Calculated properties

indium vacancy (V_In) close to the interface of arsenic-terminated In₀.₅Ga₀.₅As(001) with Al₂O₃, distance 8.4 Å into In₀.₅Ga₀.₅As from interface 2, As-terminated (001) lower face of In₀.₅Ga₀.₅As meeting Al₂O₃, site coordinated by 4 As
functional: r2SCAN
remark: one site in one model; a metastable level in HSE06; the defect moves or rebonds away from this site; not converged with the cell's size; a broken-symmetry spin state; the same calculation in HSE06 missed its lab check
Et − Ev (+1/-1), In₀.₅Ga₀.₅As: 0.15 eV